{"formula": "Li2TaNbO6", "sg": "Imm2", "xc": "r2SCAN+rVV10", "remark": "doubtful: it includes the strain energy of another functional's geometry", "heat of formation [eV atom⁻¹]": -2.75}
{"formula": "Ga5Al3Ca2", "sg": "C222", "xc": "DFT (LDA)", "remark": "doubtful: it includes the strain energy of another functional's geometry", "heat of formation [eV atom⁻¹]": -0.39}